First-principles data

C2 Ca1 Cd1 O6 in R-3 | MS2 (remark: doubtful: it includes the strain energy of another functional's geometry) | ΔH_mix relative to CaCO3 (R-3c) and CdCO3 (R-3c) -0.858 meV atom⁻¹